RPBE on r²SCAN+rVV10 geometries run on a shorted capacitor of polar (Pca21) Hf0.5Zr0.5O2 (001) between W(110) electrodes, 8 cation planes thick, ordered alloy, bcc W strained to fit the film, single domain, polarization counted from cubic fluorite, with Ge in place of all the outermost cations at its top interface, polarized away from the top interface (remark: the same calculation in HSE06 missed its lab check; an interface reacted) finished: electron barrier (interface that the polarization points away from) = 2.45 eV, electron barrier (interface that the polarization points toward) = 1.83 eV, hole barrier (interface that the polarization points away from) = 1.74 eV, hole barrier (interface that the polarization points toward) = 2.36 eV
LDA on r²SCAN+rVV10 geometries run on MFM capacitor at V = 0 (film: Pca21 Hf₀.₅Zr₀.₅O₂ (001), both electrodes: TiN (111) with Ti termination), 8 cation planes thick, ordered alloy, rock-salt TiN strained to fit the film, single domain, polarization counted from cubic fluorite, with Sn in place of all the outermost cations at its top interface, polarized away from the top interface (remark: the same calculation in HSE06 missed its lab check; an interface reacted; the film became distorted at an interface) finished: electron barrier (interface that the polarization points away from) = 2.34 eV, electron barrier (interface that the polarization points toward) = 0.49 eV, hole barrier (interface that the polarization points away from) = 1.62 eV, hole barrier (interface that the polarization points toward) = 3.48 eV